First-principles data

| crystal | space group | method | D(E_F) [per eV per atom] |
|---|---|---|---|
| AlZn2Ca | Cmcm, orthorhombic | r²SCAN | 0.35 |
| Bi4La5Sb | I4/m, tetragonal | r²SCAN+rVV10 | 0.074 |
| TaV2Sb | P42/mmc | r²SCAN | 0.35 |
| SnIn3Ca2 | Pmm2, orthorhombic | r²SCAN | 0.47 |
| Cu2BiF8 | I222, orthorhombic | r²SCAN+U | 0.11 |
| Ir2Ni3Fe3 | Immm, orthorhombic | r²SCAN | 0.92 |
| SrPd4BiAs2 | P4/mmm | r²SCAN | 0.43 |
| Au2Cu3Mn | Fddd, orthorhombic | r²SCAN | 0.31 |